Formula, Space group, Case, Functional, Energy of cleavage [J m⁻²]
AgAuCl4 (silver tetrachloroaurate), C2/c, "two-dimensional crystal, 1 layer", HSE06+D3, 0.17
BiIn2SbTe6, Pm, "two-dimensional crystal, 1 layer", rVV10, 0.43
BiSbSeTe2, R-3m, "two-dimensional crystal, 1 layer", r²SCAN+D4, 0.25
RuS, P4/nmm, "sheet, 4 layers", vdW-DF2, 0.33